Calculations on Pb8BeMn8O11(BO3)7 (No. 1) with r2SCAN+U yield a decomposition energy ΔEd (compound minus competing phases) of 13 meV per atom.
Calculations on LaRh6As4 (No. 187) with r²SCAN yield an atomic volume of 15.9 Å³/atom.
With r²SCAN, we obtain for Sr2Ca2Mn3O9 (Imm2) a max. atomic moment of 3.92 μ_B, a μ0M of 0.00 T and an energy change from FM to the most stable non-FM ordering of -151 meV per magnetic atom.
Calculations on Fe2CrO3F3 (No. 148) (transition: Néel) with r2SCAN+U linear response, Monte Carlo yield a Néel temperature from linear-response theory of 375 K.